{"formula": "Cs2NbOCl5", "sg": "I4mm", "case": "Br-on-Cl substitution (Br_{Cl}) (site 1 of 2), substituted fraction x = 1/20", "xc": "vdW-DF-cx", "calculated max. energy gap near E_F [eV]": 1.893, "calculated electronic gap between occupied and empty levels [eV]": 1.893}
{"formula": "geikielite (MgTiO3)", "sg": "R-3", "expt.": "band gap = 3.7 eV (geikielite)", "xc": "MVS", "calculated max. energy gap near E_F [eV]": 4.137, "calculated electronic gap between occupied and empty levels [eV]": 4.137}
{"formula": "InVO4-V", "case": "Y-on-In substitution (Y_{In}), substituted fraction x = 1/4", "xc": "hybrid DFT (HSE06)", "calculated max. energy gap near E_F [eV]": 3.255, "calculated electronic gap between occupied and empty levels [eV]": 3.255}
{"formula": "MgCdZn2O4", "sg": "R3m", "case": "Sn-on-Cd substitution (Sn_{Cd}), substituted fraction x = 1/4", "xc": "hybrid DFT (HSE06)", "calculated max. energy gap near E_F [eV]": 1.584, "calculated electronic gap between occupied and empty levels [eV]": 1.584}
{"formula": "BeAg2SiS4", "sg": "I-4", "case": "B-on-Si substitution (B_{Si}), substituted fraction x = 1/5", "xc": "r²SCAN+SOC", "calculated max. energy gap near E_F [eV]": 2.729, "calculated electronic gap between occupied and empty levels [eV]": 0.000}
{"formula": "Na2YAgI6", "sg": "R3", "xc": "HISS", "calculated max. energy gap near E_F [eV]": 4.583, "calculated electronic gap between occupied and empty levels [eV]": 4.583}
{"formula": "Mg3CdZn2Te6", "sg": "P1", "case": "Sb-on-Te substitution (Sb_{Te}) (site 5 of 6), substituted fraction x = 1/24", "xc": "optPBE-vdW", "calculated max. energy gap near E_F [eV]": 0.913, "calculated electronic gap between occupied and empty levels [eV]": 0.048}
{"formula": "CuHg2GaSe4", "sg": "I-42m", "xc": "HSE03", "calculated max. energy gap near E_F [eV]": 0.308, "calculated electronic gap between occupied and empty levels [eV]": 0.308}
{"formula": "wolframite NiWO4", "case": "Se-on-O substitution (Se_{O}) (next to 1 Ni and 2 W), substituted fraction x = 1/16", "expt.": "undoped NiWO4 (wolframite, P2/c): band gap = 2.97 eV", "xc": "hybrid DFT (HSE06)", "remark": "not the ground state", "calculated max. energy gap near E_F [eV]": 2.456, "calculated electronic gap between occupied and empty levels [eV]": 2.456, "cell spin magnetic moment [Bohr magnetons]": 8, "largest single-site spin moment (m_max) [Bohr magnetons]": 1.768}
{"formula": "HfZr2N2O3", "sg": "Cm", "xc": "Hartree-Fock", "calculated max. energy gap near E_F [eV]": 11.69, "calculated electronic gap between occupied and empty levels [eV]": 11.69}
{"formula": "Y2NiF8", "sg": "C2/m", "xc": "HISS", "calculated max. energy gap near E_F [eV]": 7.849, "calculated electronic gap between occupied and empty levels [eV]": 7.849, "largest single-site spin moment (m_max) [Bohr magnetons]": 1.808}
{"formula": "Mg4STe3", "sg": "Pmn21", "case": "Sb-on-S substitution (Sb_{S}), substituted fraction x = 1/4", "xc": "M11", "remark": "doubtful", "calculated max. energy gap near E_F [eV]": 5.150}